{"formula": "monoclinic Ti3Cr3S", "sg": "Cm, no. 8", "case": "(010) surface, film 11.4 angstroms in thickness", "xc": "PET-OMat-S (machine-learned potential)", "specific surface energy [J/m2]": 1.18}
{"formula": "γ-TiCu", "sg": "P4/nmm, no. 129", "case": "(100) surface, film 9.4 angstroms in thickness", "xc": "PET-MAD-S 1.6 (machine-learned potential)", "specific surface energy [J/m2]": 2.34}
{"formula": "antifluorite Li2O", "case": "(111) surface, film 7.9 angstroms in thickness", "xc": "RPBE", "specific surface energy [J/m2]": 0.53}
{"formula": "orthorhombic Mg3NiC4", "sg": "Immm, no. 71", "case": "(010) surface, film 10.8 angstroms in thickness", "xc": "SevenNet-0 (machine-learned potential)", "specific surface energy [J/m2]": 0.91}
{"formula": "L12 AuCu3", "sg": "Pm-3m", "case": "(111) surface, 8.6 Å film", "xc": "EAM (force field)", "specific surface energy [J/m2]": 1.31}
{"formula": "LiCdO2", "sg": "R-3m", "case": "(11-20) surface, 4.8 Å film", "xc": "DFT-PBEsol", "specific surface energy [J/m2]": 0.97}
{"formula": "TiAl4", "sg": "Immm", "case": "(001) surface, 21.1 Å film", "xc": "EAM (force field)", "specific surface energy [J/m2]": 0.96}
{"formula": "tetragonal Cs2FI", "sg": "P4/mbm, no. 127", "case": "(100) surface, film 4.4 angstroms in thickness", "xc": "DFT-PBEsol", "specific surface energy [J/m2]": 0.13}
{"formula": "tetragonal La2Pd2Cd", "sg": "P4/mbm, no. 127", "case": "(101) surface, film 3.5 angstroms in thickness", "xc": "r2SCAN+rVV10", "remark": "doubtful: it includes the strain energy of another functional's geometry", "specific surface energy [J/m2]": 1.22}
{"formula": "rhombohedral Al2CS", "sg": "R-3m, no. 166", "case": "(11-20) surface, film 4.8 angstroms in thickness", "xc": "DFT-PBE", "specific surface energy [J/m2]": 1.60}
{"formula": "MgZnSe2", "sg": "P3m1", "case": "(11-20) surface, 4.1 Å film", "xc": "DFT (LDA)", "remark": "doubtful: it includes the strain energy of another functional's geometry", "specific surface energy [J/m2]": 0.44}
{"formula": "hexagonal NiFe", "sg": "P-6m2, no. 187", "case": "(11-20) surface, film 8.6 angstroms in thickness", "xc": "DFT-PBEsol", "specific surface energy [J/m2]": 2.62}
{"formula": "C-type Lu2Si2O7", "case": "(110) surface, film 15.9 angstroms in thickness", "xc": "DFT-PBE", "specific surface energy [J/m2]": 0.96}
{"formula": "L12 Fe3Pt", "sg": "Pm-3m, no. 221", "case": "(111) surface, film 8.5 angstroms in thickness", "xc": "DFT-PBE", "remark": "doubtful: it includes the strain energy of another functional's geometry", "specific surface energy [J/m2]": 2.16}
{"formula": "orthorhombic Cr3B4", "sg": "Immm, no. 71", "case": "(100) surface, film 7.2 angstroms in thickness", "xc": "MACE-MPA-0 (machine-learned potential)", "specific surface energy [J/m2]": 3.42}
{"formula": "tetragonal LiCuH2", "sg": "I-42d, no. 122", "case": "(110) surface, film 6.0 angstroms in thickness", "xc": "DFT-PBE", "specific surface energy [J/m2]": 0.56}